Simulation summary

| compound | space group | theory | remark | result |
|---|---|---|---|---|
| AlCdAgTe$_3$ | Cm, no. 8 | hybrid DFT (HSE06) | - | BTE-calculated a-axis lattice thermal conductivity κ$_L$ at T = 300 K at the HSE06 level 2.18 W/mK; bb component of the lattice thermal conductivity tensor at 300 K (BTE with HSE06 force constants) 2.61 W/mK; HSE06 κ$_{ph}$(300 K) along the crystallographic c axis from the Peierls–Boltzmann equation 2.21 W/mK; Λ$_{50}$ at 300 K (phonon BTE, HSE06) 116.4 nm; average isotopically pure lattice thermal conductivity at 300 K (BTE, HSE06) 2.33 W/mK; four-phonon scattering fraction for heat-carrying phonons at 300 K (BTE, HSE06) 23.1 % |
| ilmenite-type MnZnO$_3$ | - | hybrid DFT (HSE06) | without scattering by spins | BTE-calculated a-axis lattice thermal conductivity κ$_L$ at T = 300 K at the HSE06 level 11.46 W/mK; bb component of the lattice thermal conductivity tensor at 300 K (BTE with HSE06 force constants) 11.46 W/mK; HSE06 κ$_{ph}$(300 K) along the crystallographic c axis from the Peierls–Boltzmann equation 6.69 W/mK; average isotopically pure lattice thermal conductivity at 300 K (BTE, HSE06) 10.00 W/mK; maximum directional lattice thermal conductivity κ$_{lat}$ at T = 300 K (BTE with HSE06 force constants) 11.46 W/mK |